DFT results

Compound & System & Functional & Result \\
\hline
gaseous Pt(CO)2(NMe3)⁻ & doublet, in loosely held pieces, anion of: dicarbonyl(trimethylamine)platinum & ωB97X-D3(BJ) & Hirshfeld atomic charge of Pt -0.22 e; Hirshfeld spin on Pt 0.15 \\
gaseous Pt(C2Me2)(CO)2⁺ & doublet, cation of: (2-butyne)dicarbonylplatinum & ωB97X-D3(BJ) & Hirshfeld atomic charge of Pt 0.33 e; Hirshfeld charge on the 2-butyne ligand 0.36 e; Hirshfeld charge on each CO ligand 0.16 e; Hirshfeld spin on Pt 0.34; Hirshfeld spin population on the 2-butyne ligand 0.6; Hirshfeld-integrated spin density on each CO fragment 0.03 \\